Computed values

Q: What does HSE06 hybrid DFT give for trigonal B4N2PAs in P3m1 (+0.75% shear strain between [11-20] and [0001]) (remark: without LO-TO splitting)?
A: The highest Γ-point phonon frequency is 1064 cm-1.

Task: estimate the PET-OMAD-S (machine-learned potential) result for triclinic In2SnTe3S2 in P1.
Answer: enthalpy of formation -0.22 eV/atom